When Pb₆Ca₄As₆O₂₄BrCl in No. 147 is calculated with DFT-HSE06, the incompressibility is 62 GPa.

When Ag₃Rb₂CsSb₂ in No. 166 is calculated with DFT-r2SCAN, the incompressibility is 19 GPa.